amorphous InGaZnO4, Zn atom (neighbours O at 2.00, 2.01, 2.03, 2.03 and 2.17 Å; nearest metal In at 3.04 Å; 2.41 Å from the defect) at interstitial H (charge +1; as a hydroxyl; nearest metals Zn at 2.3 Å, Zn at 2.4 Å, Zn at 2.5 Å, In at 2.5 Å and In at 2.7 Å) / r²SCAN (remark: such values missed their lab check; a learned potential made the glass) / ⁶⁷Zn quadrupolar coupling constant C_Q: 11.0 MHz / electric field gradient asymmetry parameter: 0.86